crystal & space group & method & shear modulus (Hill average) [GPa] & Young's modulus (Hill average) [GPa] & highest zone-centre vibration of the computed cell [cm⁻¹] & energy of mixing from TiC and TiN in the Fm-3m structure [meV/atom] & Poisson's ratio (Hill average) & longitudinal speed of sound in a polycrystal [km/s] \\
\hline
Ti$_4$CN$_3$ & Pm$\bar{3}$m & PET-OMAD-S (machine-learned potential) & 182.0 & 448.9 & 638.8 & -32.01 & 0.233 & 9.827 \\